Computed values

Task: estimate the HSE06-D3(BJ)//r2SCAN+rVV10 result for the reaction HfH2* + 2 F* → Hf vacancy + HfH2F2(g) at a top Hf atom (originally bonded to already come out onto the surface, 6.3 Å from its site, and has 6 F) on fluorinated m-HfO2(-111) with 18.3 F/nm² (reconstructed surface, 1.31 nm² cell) (remark: not checked against measurements; the surface has many rebuilt forms, and lower ones may exist; the surface is metastable, as it has a lower form).
Answer: desorption energy of the etch product 2.78 eV

Task: estimate the RPBE//r2SCAN+rVV10 result for the reaction Ga(SCH3)3* → Ga vacancy + Ga(SCH3)3(g) at a top Ga atom (originally bonded to 3 F and 2 O) on fluorinated β-Ga2O3(010), with 11.6 F per nm² (1.37 nm² cell) (remark: not checked against measurements; a state may be metastable; the surface is metastable, as it has a lower form).
Answer: desorption energy of the etch product 1.39 eV